Formula & Space group & Functional & Result \\
\hline
Al1 Ni1 Zr2 & P-1 & DFT-r2SCAN & quadrupole coupling size (Al) 5.59 MHz; highest NQR line (Al) 1.68 MHz \\
K3 Po3 Si1 & C2/m & r2SCAN+rVV10 & theoretical band gap 1.54 eV \\